PdPt<sub>4</sub>B (C2/c) by r2SCAN -> mean interband ε2 from 800 to 2500 nm 52